Calculated properties

Crystal & Case & Theory & Remark & Result \\
\hline
Si dangling bond (O_3≡Si•) near the nitrided SiO$_{2}$/Si(001) interface & at a depth of 5.9 Å in amorphous SiO$_{2}$ from interface 1 & HISS & one site in one model; the same calculation in HSE06 missed its lab check & transition level above valence band of Si (+1/0) 0.38 eV \\
O vacancy near an interface of the HfO$_{2}$/SiO$_{2}$/Si(001) stack & Si(001)/a-SiO$_{2}$, lower interface (#4), 2.6 Å into the SiO$_{2}$, bonded to 2 Si & HSE06 & one site in one model; one charge is only metastable; not converged with the cell's size; this method missed its lab check & transition level above valence band of Si (+2/+1) -0.55 eV; transition level below conduction band of Si (+2/+1) 1.67 eV; transition level above valence band of amorphous HfO2 (+2/+1) 2.67 eV; transition level below conduction band of amorphous HfO2 (+2/+1) 2.88 eV; transition level above valence band of amorphous SiO2 (+2/+1) 3.27 eV; transition level below conduction band of amorphous SiO2 (+2/+1) 4.21 eV \\